rhodium tetrafluoride (RhF4) [Fdd2] / PBEsol+U (remark: signs depend on the cell's orientation) / piezoelectric charge constant (d15) -3.8 pC/N / piezoelectric charge constant (d24) -1.0 pC/N / piezoelectric charge constant (d31) -0.2 pC/N / piezoelectric charge constant (d32) 0.8 pC/N / piezoelectric charge constant (d33) -8.3 pC/N
AgHg2AlS4 [I-42m] / r²SCAN / max. longitudinal piezo coefficient e 0.73 C/m² / piezoelectric coefficient d33 maximized over crystal orientation 15.7 pC/N / highest shear-mode piezoelectric charge coefficient 34.0 pC/N / unsigned hydrostatic piezo coefficient dh 0.0 pC/N / maximum longitudinal g coefficient 99.7 mV m/N / max. coupling kt² 3.8 %